DFT results

Q: What does GGA-PBE give for the point defect Bi(Sn) in Pb2SnSe3 in No. 164 (site fraction 1/4)?
A: The substitutional energy is 0.58 eV.

Q: What does GGA-PBEsol give for the point defect C(N) (next to 1 Ge and 2 Si) in GeSi5N8 in No. 82 (site fraction 1/16)?
A: The net spin magnetic moment per cell is 0.999 Bohr magnetons and the max. atomic spin moment m_s is 0.347 Bohr magnetons.